Crystal  Symmetry  Method  Alloy formation enthalpy from the I4/mmm parent compounds OsO₂Cl₂ and OsO₂Br₂ [meV atom⁻¹]
OsO₂BrCl  Fmm2, #42  r²SCAN+D3(BJ)  0.448